{"formula": "Ba3Sr2Ca", "sg": "Cmmm", "case": "(100) surface, 9.9 Å film", "xc": "optB88-vdW", "remark": "doubtful: it includes the strain energy of another functional's geometry", "surface energy σ [J m-2]": 0.39}
{"formula": "Hf3Zr3PdSb2", "sg": "P31m", "case": "neutral Hf-on-Zr antisite, 27-atom cell, from the pure elements", "xc": "PET-MAD-S 1.6 (machine-learned potential)", "formation enthalpy [eV]": 0.36}
{"formula": "Co3 Cu1 Ni3", "sg": "#176", "case": "(10-10) slab, 11.3 Å slab", "xc": "LDA", "remark": "doubtful: it includes the strain energy of another functional's geometry", "surface energy σ [J m-2]": 3.33}
{"formula": "ordered Cd0.25Hg0.5Zn0.25S", "sg": "#121", "case": "(100) slab, 14.3 Å slab", "xc": "r2SCAN", "theoretical energy band gap [eV]": 0.92}
{"formula": "Sr3As2", "sg": "C2/m", "case": "Sn substituting for As, 1 in 14", "xc": "TASK", "total spin magnetic moment of the cell [Bohr magnetons]": 1, "max. atomic spin moment m_s [Bohr magnetons]": 0.276}
{"formula": "RbCuO2", "sg": "Cmcm", "case": "(100) surface, 7.3 Å film", "xc": "vdW-DF3-opt2", "EA [eV]": 3.39}
{"formula": "Ga4PAs3", "sg": "P-4m2", "case": "Si substituting for P, 1 in 4", "xc": "PET-OMAD-S (machine-learned potential)", "substitutional energy [eV]": 1.29}
{"formula": "Mg4AgGa5", "sg": "P4/mmm", "case": "(110) surface, 4.2 Å film", "xc": "PBEsol", "surface energy σ [J m-2]": 0.77}
{"formula": "ordered BeHg0.5Zn0.5Te2", "sg": "#156", "case": "(11-20) slab, 4.2 Å slab", "xc": "HSE06", "mean distance to the closest neighbouring atom [Å]": 2.459, "film thickness measured between the outermost atomic centers [Å]": 3.130, "shortest interatomic distance d_min [Å]": 2.347}
{"formula": "Ge1 Hf1 Ni1", "sg": "#186", "case": "(10-10) slab, 3.5 Å slab", "xc": "BEEF-vdW", "density of electronic states g(E) within roughly 0.2 eV on either side of the Fermi level [states/eV per atom]": 1.441}
{"formula": "cubic double perovskite Cs2KInCl6", "case": "(110) slab, 15.4 Å slab", "xc": "optB86b-vdW", "EA [eV]": 3.28}
{"formula": "ordered ZrBr0.5Cl1.5I2", "sg": "#1", "xc": "HSE06+D3", "formation energy referenced to the C2/c phases of ZrBr2I2 and ZrCl2I2 [meV atom⁻¹]": 0.284}
{"formula": "ordered Sn0.5Ge0.25Si0.25", "sg": "#6", "case": "(010) slab, 6.4 Å slab, dangling bonds saturated with H", "xc": "HSE06", "EA [eV]": 2.96}
{"formula": "In2 Ir1 Mg4 Ni1", "sg": "#187", "case": "Mn(Mg) (next to 3 In, 3 Ir, 4 Mg and 1 Ni), sublattice concentration 1/16", "xc": "PBEsol", "substitutional energy [eV]": 0.85}
{"formula": "Cu2 Fe4 Sc1 Zr5", "sg": "#139", "xc": "r2SCAN", "volumetric mass density [g/cm^3]": 7.297, "mean distance to the closest neighbouring atom [Å]": 2.727, "unit-cell parameter a [Å]": 4.448, "c-axis lattice parameter [Å]": 19.59, "Sc–neighbour distance averaged over the 13 closest atoms [Å]": 2.902, "Zr–neighbour distance averaged over the 13 closest atoms [Å]": 2.910}
{"formula": "Ag1 Ca2 In1", "sg": "#51", "case": "(110) slab, 9.1 Å slab", "xc": "HSE06", "remark": "doubtful: it includes the strain energy of another functional's geometry", "surface energy σ [J m-2]": 0.71}
{"formula": "Ir2 Si1", "sg": "#62", "xc": "LDA", "density of electronic states g(E) within roughly 0.4 eV on either side of the Fermi level [states/eV per atom]": 0.496}
{"formula": "delta-MoN", "sg": "P63mc", "case": "Ge substituting for Mo (site 1 of 2), 1 in 16", "xc": "r2SCAN", "unit-cell parameter a [Å]": 5.748, "c-axis lattice parameter [Å]": 5.692, "relative change in mean atomic volume [%]": 1.335}
{"formula": "In1 Ni1 Pd1 Zn1", "sg": "#216", "xc": "GAM", "single-crystal elastic constant C44 [GPa]": 77.89, "VRH Poisson's ratio": 0.344}
{"formula": "Ni1 Pt2 Zn1", "sg": "#139", "case": "(100) slab, 5.8 Å slab", "xc": "HSE06", "density of electronic states g(E) within roughly 0.2 eV on either side of the Fermi level [states/eV per atom]": 0.298, "spin polarization ratio near the Fermi energy [%]": -20.32, "max. atomic spin moment m_s [Bohr magnetons]": 1.533}
{"formula": "Ag1 Cu1 Sc1 Y1", "sg": "#216", "case": "(110) slab, 9.7 Å slab", "xc": "LDA", "work function φ [eV]": 2.86}
{"formula": "Hf5 Rh4 Zn1", "sg": "#123", "case": "(101) slab, 12.9 Å slab", "xc": "HISS", "remark": "doubtful: it includes the strain energy of another functional's geometry", "surface energy σ [J m-2]": 2.31}
{"formula": "Ba1 Bi1 Li1", "sg": "#129", "case": "(100) slab, 12.4 Å slab", "xc": "HISS", "theoretical energy band gap [eV]": 1.33}
{"formula": "Nb1 Ti1", "sg": "#221", "case": "(110) slab, 9.1 Å slab", "xc": "MACE-MPA-0 (machine-learned potential)", "surface energy σ [J m-2]": 1.64}